Compound, System, Theory, Remark, "Log10 of the net rate per site in s⁻¹, ignoring competing reactions (150 °C)", "Log10 of the net rate per site in s⁻¹, ignoring competing reactions (250 °C)", "Log10 of the net rate per site in s⁻¹, ignoring competing reactions (350 °C)", "Log10 of the net rate per site in s⁻¹, ignoring competing reactions (450 °C)"
amorphous SiO2 with 4.1 OH/nm², "reaction O-H* + CoCp(CO)2 → O-Co(CO)2* + CpH (CoCp(CO)2 = dicarbonyl(cyclopentadienyl)cobalt), cell footprint 1.45 nm², gas pressure set to 10 Pa", transition-state theory on rev-vdW-DF2//r2SCAN+rVV10, this method missed its lab check on sticking probabilities; a lower path may exist; one patch of a glass that a learned potential made; other bonds change too; the slab has a lower form, -14.2, -11.5, -9.7, -8.4